DFT results

compound, space group, system, method, remark, result
CrB-type BaPb, Cmcm, "(001) surface, 14.4 Å film", AM05, -, density of states within about 0.2 eV of the Fermi level 0.554 states/eV per atom
monoclinic ordered Zr0.5Ti0.5PdSi2, Pm, "Bi-on-Si substitution (site 1 of 4), substituted fraction x = 1/16", DFT-r2SCAN, -, lattice constant a 4.996 Å; lattice constant b 3.574 Å; lattice constant c 7.290 Å; mean distance from the doped site to its 8 nearest neighbours 2.816 Å; change in volume per atom 3.320 %
trigonal MgZn5O6(10-10) surface, P31m, 4.9 Å slab, DFT-PBEsol, -, electron affinity 4.27 eV
AgF2, P21/c, "sheet, 1 layer", PBE+D3(BJ), -, mean distance to the nearest neighbour 2.099 Å; height between the outermost atoms 1.837 Å; lattice constant a 3.950 Å; lattice constant b 5.982 Å
rhombohedral ordered Si0.5Ge0.125Sn0.375, R3m, "Al-on-Si substitution (site 3 of 4), doped with 25% aluminum", DFT (LDA), -, density of states within about 0.4 eV of the Fermi level 0.195 states/eV per atom
orthorhombic ordered InSe0.5S0.5(100) surface, Pmn2_1, 8.1 Å slab, MS2, doubtful: it includes the strain energy of another functional's geometry, surface energy 0.21 J/m2
hexagonal NiTe(11-20) surface, -, 9.9 Å slab, DFT-r2SCAN, -, density of states within about 0.4 eV of the Fermi level 0.697 states/eV per atom
monoclinic ordered GeS0.5Se0.5, P2_1/m, "2D form, 1-layer slab", DFT (LDA), doubtful, hole mass (harmonic mean over directions) 0.300 m_e
hexagonal TaN, P6_3/mmc, "O-on-N substitution, substituted fraction x = 1/18", DFT-PBE, -, density of states within about 0.4 eV of the Fermi level 0.120 states/eV per atom
beta-InGaO3(001) surface, -, 11.8 Å slab, DFT-PBE, -, ionization energy 6.52 eV
monoclinic Ti5C2N3, C2/m, "B-on-N substitution (site 1 of 2), doped with 16.7% boron", DFT-PBE, -, density of states within about 0.4 eV of the Fermi level 0.308 states/eV per atom
Ni, -, "(0001) thin film, around 8 angstroms thick, outermost nickel swapped out for palladium", DFT-r2SCAN, -, net moment 0.45 μB/atom